Computed values

[r2SCAN] VNiRuGa (F-43m): volume-normalized absorption cross section of a small nanosphere in water (400–700 nm) = 7.6 μm²/μm³, volume-normalized absorption cross section of a small nanosphere in water (700–1350 nm) = 3.6 μm²/μm³
[HSE06] Sr2IrP (No. 11): calculated bandgap = 0.00 eV
[r2SCAN+rVV10] C10H12AgF3N2O2 (No. 2): first-order pressure coefficient of the electronic gap = -129 meV/GPa, calculated volumetric deformation potential of the energy gap = 2.35 eV, calculated change in the smallest direct energy gap per unit volumetric strain = 2.34 eV, bulk modulus = 18.3 GPa
[r2SCAN] Fe3Pd (P4/mmm): calculated bandgap = 0.00 eV